DFT results

- gaseous IrCp(CO)(PMe3), name: carbonyl(cyclopentadienyl)(trimethylphosphine)iridium: PBE0-D3(BJ)//ωB97X-D3(BJ) (remark: not checked against measurements; the ion is at best metastable) VDE (anion) 0.77 eV
- gaseous AlH3(PMe3), name: trihydrido(trimethylphosphine)aluminium: B2GP-PLYP-D3(BJ)//ωB97X-D3(BJ) (remark: not checked against measurements; the ion is at best metastable) negative-ion vertical detachment energy (ion made up of loosely held fragments) 1.16 eV
- gaseous FeBr(CO)2, name: bromodicarbonyliron: PBE0-D3(BJ)//ωB97X-D3(BJ) (remark: not checked against measurements) VDE (anion) 2.57 eV
- gaseous FeH2(CO)4, name: tetracarbonyldihydridoiron: ωB97M-V//ωB97X-D3(BJ) (remark: not checked against measurements; the double hybrid and the other functionals disagree) VDE of the anion after isomerisation 2.66 eV
- gaseous CF3C≡CH, name: 3,3,3-trifluoropropyne: r²SCAN-D4//ωB97X-D3(BJ) (remark: not checked against measurements; the ion is at best metastable) VDE (anion) 1.45 eV
- gaseous ZnMe2(SMe2), name: (dimethyl sulfide)dimethylzinc: ωB97M-V//ωB97X-D3(BJ) (remark: not checked against measurements; spin-contaminated; the ion is at best metastable) negative-ion vertical detachment energy (ion made up of loosely held fragments) 3.54 eV
- gaseous Hf(NH2)2, name: diamidohafnium: B2GP-PLYP-D3(BJ)//ωB97X-D3(BJ) (remark: not checked against measurements; more diffuse functions might bind the anion more) VDE (anion) 0.18 eV
- gaseous LaCl, name: lanthanum monochloride: r²SCAN-D4//ωB97X-D3(BJ) (remark: not checked against measurements) VDE (anion) 0.94 eV
- gaseous FeOCl, name: chlorooxoiron: r²SCAN-D4//ωB97X-D3(BJ) (remark: not checked against measurements) VDE (anion) 2.57 eV
- gaseous c-C2H4O, name: ethylene oxide: ωB97M-V//ωB97X-D3(BJ) (remark: not checked against measurements; spin-contaminated; the ion is at best metastable) VDE of the anion after isomerisation 1.65 eV
- gaseous Fe(CO)4, name: tetracarbonyliron: ωB97M-V//ωB97X-D3(BJ) (remark: not checked against measurements) VDE (anion) 2.63 eV
- gaseous Mo(PF3)2, name: bis(trifluorophosphine)molybdenum: r²SCAN-D4//ωB97X-D3(BJ) (remark: not checked against measurements) VDE (anion) 2.08 eV
- gaseous CoCp(CO)(N2), name: carbonyl(cyclopentadienyl)(dinitrogen)cobalt: r²SCAN-D4//ωB97X-D3(BJ) (remark: not checked against measurements; the double hybrid and the other functionals disagree; the ion is at best metastable) VDE (anion) 1.45 eV
- gaseous Sn(OH)(dmap), name: (1-dimethylamino-2-propoxo)(hydroxo)tin: PBE0-D3(BJ)//ωB97X-D3(BJ) (remark: not checked against measurements; the ion is at best metastable) VDE of the anion after isomerisation 1.15 eV
- gaseous Ir(OH), name: hydroxoiridium: ωB97M-V//ωB97X-D3(BJ) (remark: not checked against measurements; a ground state's spin is unsure; not a one-electron transition, so may not be a spectrum's first strong band) VDE (anion) 1.29 eV
- gaseous AlCl2(dmae), name: dichloro(2-dimethylaminoethoxo)aluminium: r²SCAN-D4//ωB97X-D3(BJ) (remark: not checked against measurements; the ion is at best metastable) VDE (anion) 1.60 eV